Within transition-state theory on CCSD(T)//PBE0-D3(BJ), the gas-phase reaction Si(OEt)4 + H2S → Si(OEt)3(SH) + EtOH (remark: not checked against measurements; the barrier from the reactants' complex may be much higher) is found to have a log10 of the rate per molecule in s⁻¹ under 100 Pa of the co-reactant (200 °C) of -12.9, a log10 of the rate per molecule in s⁻¹ under 100 Pa of the co-reactant (300 °C) of -10.3 and a log10 of the rate per molecule in s⁻¹ under 100 Pa of the co-reactant (400 °C) of -8.5. Within transition-state theory on ωB97M(2)//PBE0-D3(BJ), the gas-phase reaction CoCp(CO)2 + H2O → Co(OH)(CO)2 + CpH (remark: not checked against measurements; the saddle lies below the separated products; far from the other functionals; a ground state's spin is unsure; the products need a change of spin; the barrier from the reactants' complex may be much higher) is found to have a log10 of the rate per molecule in s⁻¹ under 100 Pa of the co-reactant (200 °C) of -27.1, a log10 of the rate per molecule in s⁻¹ under 100 Pa of the co-reactant (300 °C) of -20.6 and a log10 of the rate per molecule in s⁻¹ under 100 Pa of the co-reactant (400 °C) of -16.1. the gas-phase reaction As(OEt)3 + HF → AsF(OEt)2 + EtOH was studied in transition-state theory on CCSD(T)//PBE0-D3(BJ) (remark: not checked against measurements; the barrier from the reactants' complex may be much higher), where its log10 of the rate per molecule in s⁻¹ under 100 Pa of the co-reactant (200 °C) equals -4.6, its log10 of the rate per molecule in s⁻¹ under 100 Pa of the co-reactant (300 °C) equals -3.4 and its log10 of the rate per molecule in s⁻¹ under 100 Pa of the co-reactant (400 °C) equals -2.6. the gas-phase reaction TiI4 + H2O → TiI3(OH) + HI was studied in transition-state theory on ωB97M-V//PBE0-D3(BJ) (remark: not checked against measurements; the barrier from the reactants' complex may be much higher), where its log10 of the rate per molecule in s⁻¹ under 100 Pa of the co-reactant (200 °C) equals -1.1, its log10 of the rate per molecule in s⁻¹ under 100 Pa of the co-reactant (300 °C) equals -0.3 and its log10 of the rate per molecule in s⁻¹ under 100 Pa of the co-reactant (400 °C) equals 0.4.